First-principles data

According to r2SCAN, rhombohedral PbGeTe2 (space group R3m, no. 160) has an enthalpy of formation of -0.23 eV atom⁻¹.